{"formula": "InGaP2", "sg": "Pmc21", "case": "(110) surface, 10.3 Å film", "xc": "BLYP+D3(BJ)", "ionization potential [eV]": 4.82}
{"formula": "monoclinic In2BiO5", "sg": "C2/c, No. 15", "case": "(1 1 0)-oriented surface, thickness t = 10.0 Å", "xc": "DFT-HSE06", "remark": "doubtful: the cells may differ in a second way, such as a distortion that only some of them made, so their differences needn't come from the stated change", "ionization potential [eV]": 7.38}
{"formula": "Pb5S2SeTe2", "sg": "Imm2", "case": "(010) surface, 9.3 Å film", "xc": "DFT-HSE06", "ionization potential [eV]": 4.79}
{"formula": "monoclinic Ca2CdI6", "sg": "C2/m, No. 12", "case": "sheet, 1 monolayer", "xc": "HISS", "ionization potential [eV]": 7.62}